Calculated properties

We ran r2SCAN+rVV10 on α-Sn (at 1.5 gigapascals) and found that its DOS within ~0.2 eV of EF is 0.019 states/eV per atom.